Calculated properties

[G0W0@ωB97X-D3(BJ)//ωB97X-D3(BJ)] gaseous MoCl5(py), name: pentachloro(pyridine)molybdenum (remark: not checked against measurements): vertical ionization energy from occupied level 7 (counted from the HOMO, degenerate levels as one) = 11.3 eV, vertical ionization energy from occupied level 8 (counted from the HOMO, degenerate levels as one) = 11.5 eV, vertical ionization energy from occupied level 9 (counted from the HOMO, degenerate levels as one) = 12.3 eV, vertical ionization energy from occupied level 10 (counted from the HOMO, degenerate levels as one) = 12.4 eV, vertical ionization energy from occupied level 11 (counted from the HOMO, degenerate levels as one) = 12.6 eV, vertical ionization energy from occupied level 12 (counted from the HOMO, degenerate levels as one) = 13.1 eV
[G0W0@ωB97X-D3(BJ)//ωB97X-D3(BJ)] gaseous Mo(cod)(CO), name: carbonyl(1,5-cyclooctadiene)molybdenum (remark: not checked against measurements): vertical ionization energy from occupied level 7 (counted from the HOMO, degenerate levels as one) = 12.0 eV, vertical ionization energy from occupied level 8 (counted from the HOMO, degenerate levels as one) = 12.6 eV, vertical ionization energy from occupied level 9 (counted from the HOMO, degenerate levels as one) = 13.1 eV, vertical ionization energy from occupied level 10 (counted from the HOMO, degenerate levels as one) = 13.5 eV, vertical ionization energy from occupied level 11 (counted from the HOMO, degenerate levels as one) = 13.7 eV, vertical ionization energy from occupied level 12 (counted from the HOMO, degenerate levels as one) = 14.0 eV
[G0W0@ωB97X-D3(BJ)//ωB97X-D3(BJ)] gaseous Zr(NMe2)3(O2CH), name: tris(dimethylamido)(formato)zirconium (remark: not checked against measurements): vertical ionization energy from occupied level 7 (counted from the HOMO, degenerate levels as one) = 12.8 eV, vertical ionization energy from occupied level 8 (counted from the HOMO, degenerate levels as one) = 13.1 eV, vertical ionization energy from occupied level 9 (counted from the HOMO, degenerate levels as one) = 13.6 eV, vertical ionization energy from occupied level 10 (counted from the HOMO, degenerate levels as one) = 13.9 eV, vertical ionization energy from occupied level 11 (counted from the HOMO, degenerate levels as one) = 14.7 eV, vertical ionization energy from occupied level 12 (counted from the HOMO, degenerate levels as one) = 15.1 eV
[G0W0@ωB97X-D3(BJ)//ωB97X-D3(BJ)] gaseous Mo(CO)2, name: dicarbonylmolybdenum (remark: not checked against measurements; a ground state's spin is unsure): vertical ionization energy from occupied level 7 (counted from the HOMO, degenerate levels as one) = 14.4 eV, vertical ionization energy from occupied level 8 (counted from the HOMO, degenerate levels as one) = 14.7 eV, vertical ionization energy from occupied level 9 (counted from the HOMO, degenerate levels as one) = 15.2 eV, vertical ionization energy from occupied level 10 (counted from the HOMO, degenerate levels as one) = 17.5 eV, vertical ionization energy from occupied level 11 (counted from the HOMO, degenerate levels as one) = 18.0 eV, vertical ionization energy from occupied level 12 (counted from the HOMO, degenerate levels as one) = 33.2 eV
[G0W0@ωB97X-D3(BJ)//ωB97X-D3(BJ)] gaseous NbMe5, name: pentamethylniobium (remark: not checked against measurements): vertical ionization energy from occupied level 7 (counted from the HOMO, degenerate levels as one) = 14.2 eV, vertical ionization energy from occupied level 8 (counted from the HOMO, degenerate levels as one) = 14.7 eV, vertical ionization energy from occupied level 9 (counted from the HOMO, degenerate levels as one) = 21.2 eV, vertical ionization energy from occupied level 10 (counted from the HOMO, degenerate levels as one) = 21.8 eV
[G0W0@ωB97X-D3(BJ)//ωB97X-D3(BJ)] gaseous SiEtF3, name: ethyltrifluorosilane: vertical ionization energy from occupied level 7 (counted from the HOMO, degenerate levels as one) = 16.0 eV, vertical ionization energy from occupied level 8 (counted from the HOMO, degenerate levels as one) = 16.5 eV, vertical ionization energy from occupied level 9 (counted from the HOMO, degenerate levels as one) = 16.6 eV, vertical ionization energy from occupied level 10 (counted from the HOMO, degenerate levels as one) = 16.7 eV, vertical ionization energy from occupied level 11 (counted from the HOMO, degenerate levels as one) = 17.4 eV, vertical ionization energy from occupied level 12 (counted from the HOMO, degenerate levels as one) = 18.2 eV
[G0W0@ωB97X-D3(BJ)//ωB97X-D3(BJ)] gaseous Fe(CO)3(CNMe), name: tricarbonyl(methyl isocyanide)iron (remark: not checked against measurements; a ground state's spin is unsure): vertical ionization energy from occupied level 7 (counted from the HOMO, degenerate levels as one) = 13.7 eV, vertical ionization energy from occupied level 8 (counted from the HOMO, degenerate levels as one) = 13.8 eV, vertical ionization energy from occupied level 9 (counted from the HOMO, degenerate levels as one) = 13.9 eV, vertical ionization energy from occupied level 10 (counted from the HOMO, degenerate levels as one) = 14.0 eV, vertical ionization energy from occupied level 11 (counted from the HOMO, degenerate levels as one) = 14.9 eV, vertical ionization energy from occupied level 12 (counted from the HOMO, degenerate levels as one) = 15.1 eV
[G0W0@ωB97X-D3(BJ)//ωB97X-D3(BJ)] gaseous TiOF2, name: difluorooxotitanium (remark: not checked against measurements): vertical ionization energy from occupied level 7 (counted from the HOMO, degenerate levels as one) = 28.1 eV, vertical ionization energy from occupied level 8 (counted from the HOMO, degenerate levels as one) = 35.9 eV
[G0W0@ωB97X-D3(BJ)//ωB97X-D3(BJ)] gaseous BMe2(PH3), name: dimethyl(phosphine)boron (remark: not checked against measurements): vertical ionization energy from occupied level 7 (counted from the HOMO, degenerate levels as one) = 14.0 eV, vertical ionization energy from occupied level 8 (counted from the HOMO, degenerate levels as one) = 14.1 eV, vertical ionization energy from occupied level 9 (counted from the HOMO, degenerate levels as one) = 14.1 eV, vertical ionization energy from occupied level 10 (counted from the HOMO, degenerate levels as one) = 14.5 eV, vertical ionization energy from occupied level 11 (counted from the HOMO, degenerate levels as one) = 15.0 eV, vertical ionization energy from occupied level 12 (counted from the HOMO, degenerate levels as one) = 15.1 eV
[G0W0@ωB97X-D3(BJ)//ωB97X-D3(BJ)] gaseous SiH3(SiMe3), name: (trimethylsilyl)silane: vertical ionization energy from occupied level 7 (counted from the HOMO, degenerate levels as one) = 15.5 eV, vertical ionization energy from occupied level 8 (counted from the HOMO, degenerate levels as one) = 17.9 eV
[G0W0@ωB97X-D3(BJ)//ωB97X-D3(BJ)] gaseous FeCl(CO), name: carbonylchloroiron (remark: not checked against measurements): vertical ionization energy from occupied level 7 (counted from the HOMO, degenerate levels as one) = 11.9 eV, vertical ionization energy from occupied level 8 (counted from the HOMO, degenerate levels as one) = 12.3 eV, vertical ionization energy from occupied level 9 (counted from the HOMO, degenerate levels as one) = 16.5 eV, vertical ionization energy from occupied level 10 (counted from the HOMO, degenerate levels as one) = 16.5 eV, vertical ionization energy from occupied level 11 (counted from the HOMO, degenerate levels as one) = 16.7 eV, vertical ionization energy from occupied level 12 (counted from the HOMO, degenerate levels as one) = 19.8 eV
[G0W0@ωB97X-D3(BJ)//ωB97X-D3(BJ)] gaseous Cr(CO)4(CNMe), name: tetracarbonyl(methyl isocyanide)chromium (remark: not checked against measurements): vertical ionization energy from occupied level 7 (counted from the HOMO, degenerate levels as one) = 13.6 eV, vertical ionization energy from occupied level 8 (counted from the HOMO, degenerate levels as one) = 13.7 eV, vertical ionization energy from occupied level 9 (counted from the HOMO, degenerate levels as one) = 14.6 eV, vertical ionization energy from occupied level 10 (counted from the HOMO, degenerate levels as one) = 14.9 eV, vertical ionization energy from occupied level 11 (counted from the HOMO, degenerate levels as one) = 15.3 eV, vertical ionization energy from occupied level 12 (counted from the HOMO, degenerate levels as one) = 15.9 eV